Calculated properties

- (-201)-oriented freestanding β-Ga2O3 (C2/m) film 6 cation layers thick, indexed using lattice parameters 12.2, 3.0 and 5.8 Å, applied biaxial strain of -2%, nothing adsorbed: one-shot HSE06 on r2SCAN+rVV10 orbitals and geometries (remark: not checked against measurements; the k-mesh can miss a band edge) VBM depth below the mean vacuum level of the two faces 8.92 eV, mean electron affinity of the two faces 4.74 eV, calculated band gap (counting any surface states) 4.18 eV
- anatase TiO2 in I4_1/amd, #141, Cu substituting for Ti (Cu(Ti)), charge state +1, S = 2, approximately Cs symmetry: r2SCAN on HSE06 geometries (remark: a lower, rearranged state exists) total copper spin population 1.02 electrons, total oxygen spin population 3.04 electrons, total titanium spin population -0.07 electrons
- cyclo[CH(SiI)CHCHCHCH]* → cyclo[CH(Si)CHCHCHCH]* + I* on Si-terminated C54-TiSi2(111): RPBE//rev-vdW-DF2 (remark: no saddle, as the path falls straight to the products) forward barrier on the proposed reaction coordinate, measured from the adsorbed reactant 0.65 eV
- conversion of adsorbed CH2CHCHCH2 and adsorbed oxygen into adsorbed CH2CHCCH2 and adsorbed OH on Ir(111): rev-vdW-DF2 (remark: this method missed its lab check; a lower path, on which other bonds change too, may exist) activation energy relative to the separately adsorbed reactants 1.58 eV
- aqueous cleavage of the Si-O bond of Si(OH)3-OAl(OH)3⁻ (a cluster model of a silicate of Al) by H3PO4, associative pathway, 3 additional explicit waters, etchant concentration 1 mol/L: ωB97M-V/SMD//B3LYP-D4 (remark: this method missed its lab check; the metal has fewer neighbors than in many solids, so may react far more easily than its film; the metal may hold too few waters; forms with a further bridge, which can be much lower, were left out) gas-phase electronic component of the free-energy barrier at 25 °C 92.9 kJ/mol, ΔΔG‡_solv (continuum model, 25 °C) -24.5 kJ/mol, ZPE contribution to ΔG‡ at 25 °C 0.8 kJ/mol, thermal enthalpy term ΔH‡_therm of the Gibbs energy of activation at 25 °C -1.2 kJ/mol, entropy correction (-TΔS) to the Gibbs activation energy at 25 °C 3.6 kJ/mol
- Ti2N in P4_2/mnm, #136, Ni at an interstitial site (Ni(i)): PBEsol on r2SCAN geometries (remark: not checked against measurements) solution energy of Ni relative to bulk Ni 2.44 eV
- a-InGaZnO4 (low density, 5.53 g/cc), Zn atom (with a share of the trapped electrons; neighbours O at 1.88 Å; H at 1.64 Å; nearest metal In at 2.58 Å; 1.64 Å from the defect) at an O vacancy holding one H (charge -1; as H on metal; the missing O was bonded to 1 Ga and 2 Zn; nearest metals Zn at 1.8 Å, Zn at 2.5 Å, Ga at 2.7 Å, Zn at 3.4 Å and Ga at 3.8 Å): HSE06 on r2SCAN geometries (remark: such values missed their lab check; a learned potential made the glass; metals trap two of the electrons, and in HSE06 such forms are almost never as stable as charge +1) C_Q(⁶⁷Zn) 51.2 MHz, electric field gradient asymmetry parameter 0.15
- gas-phase ion-pair formation e⁻ + i-C3F7OCH3 → CF3CF(O)CF3⁻ + CH3⁺ + e⁻, parent molecule: heptafluoroisopropyl methyl ether: ωB97M-V//ωB97X-D3(BJ) (remark: not checked against measurements) thermodynamic energy threshold E_thr at 0 K 9.18 eV
- the reaction RuO* → Ru* + O* on Ru/Si-terminated CsCl-type RuSi(110): RPBE//rev-vdW-DF2 (remark: this method puts whole depositions too far uphill) ΔE of reaction with adsorbates at infinite separation 0.10 eV
- Si(100)-(2×1) slab fully Cl-capped at the dimers, one Cl per dimer atom, etch step (*Ge)SiCl3 + *Ge-Cl → *Ge-*Ge + SiCl4(g) (SiCl4 leaving, with a neighbour's Cl; once the site has reacted with 2 Cl2; Ge in place of three of the site's Si neighbours), 1.18 nm² slab cell: HSE06-D3(BJ)//r2SCAN+rVV10 (remark: r2SCAN+rVV10 missed its lab check on barriers; includes the strain of a crowded layer) activation energy 0.46 eV
- wurtzite GaN with Be on 12.5% of the cation sites and Ti on 12.5% of the cation sites, stress-free, one quasi-random Ga36Be6Ti6N48 cell: PBEsol (remark: the same calculation in r2SCAN+rVV10 missed its lab check) high-frequency dielectric constant perpendicular to the c axis 6.32, ε∞ parallel to c 6.66
- a-Al2O3 on a-In3GaZn2O8, O atom (bonded to 1 H at 0.98 Å, 1 Zn at 1.95 Å and 1 In at 2.16 Å; bonded to the added H; 4.1 Å into the amorphous In3GaZn2O8 from the interface) at an O vacancy with added 2 H (charge +2; 6.0 Å into the amorphous In3GaZn2O8 from the interface) in a stack: HSE06 ΔSCF (remark: atoms' shifts narrowly missed their lab check; one small model of the interface; includes a wider rearrangement of the stack; the passivant doesn't stay bonded at the defect) O 1s binding energy shift relative to the average inside the defect-free amorphous In3GaZn2O8 1.90 eV